Simulation summary

Calculations on an aluminum dopant on a zinc site (Al$_\text{Zn}$) (next to 1 Se and 3 Te) in MgSe$_2$Te$_2$Zn$_3$ [P3m1] (1-in-12 replacement) with DFT (r2SCAN) yield a substitution energy of 1.17 eV.